Simulation summary

In-Ga-O in the amorphous phase (In:Ga at. ratio 1:2), O atom (bonded to 1 In and 2 Ga; 2.91 Å from the defect) at interstitial H (charge +1; as a hydroxyl; nearest metals Ga at 2.5 Å, In at 2.6 Å, Ga at 2.7 Å, Ga at 2.8 Å and In at 3.2 Å); r2SCAN meta-GGA (remark: not checked against measurements; a learned potential made the glass; without the cell's charged background, about 0.2 eV higher per unit of positive charge; with the core hole its sign may differ); initial-state O 1s core-level binding energy shift relative to the O average in the defect-free film 0.70 eV; defect-induced initial-state shift in the O 1s binding energy of the same atom 0.14 eV
gaseous NiCl2(NMe3), name: dichloro(trimethylamine)nickel; binary-encounter-Bethe (BEB) theory on G0W0 levels//ωB97X-D3(BJ) (remark: not checked against measurements); electron collisional ionisation rate coefficient in a Maxwellian plasma with kT_e = 2 eV 4.1e-16 m³/s; electron collisional ionisation rate coefficient in a Maxwellian plasma with kT_e = 3 eV 3.6e-15 m³/s; electron collisional ionisation rate coefficient in a Maxwellian plasma with kT_e = 5 eV 2.5e-14 m³/s; electron collisional ionisation rate coefficient in a Maxwellian plasma with kT_e = 10 eV 1.3e-13 m³/s
α-cristobalite SiO2(101) with 4.9 single silanols per nm², band of the B-O stretch of OH bonded to B and Hf (mixed with the Si-O stretch of O bonded to B and Si; one mode per cell) at the reacting site after the step B-O-H* + HfCl4 → B-O-HfCl3* + HCl (earlier: BCl3 binds at O-H and loses Cl as HCl, then H2O replaces the grafted group's Cl with OH, releasing HCl (twice)), 1.6 nm² cell; DFT (PBEsol) (remark: not checked against measurements; the product may have lower forms; rough, from few k-points); infrared intensity per cell, sum of the two in-plane polarizations 59 km/mol
uncharged 180° domain wall in an SnS-type monolayer of Ge2STe (Ge and S above, Ge and Te below), initial wall position on a row containing the top metal, 10-cell supercell holding two walls; DFT-LDA (remark: not checked against measurements; the wall may be at a saddle, and functionals differ widely); σ$_{DW}$ (negative if stripe domains are more stable) 62.41 meV/Å; DW thickness via the steepest gradient between neighboring rows 7.3 Å; maximum polar displacement within a domain as a fraction of the single-domain value 1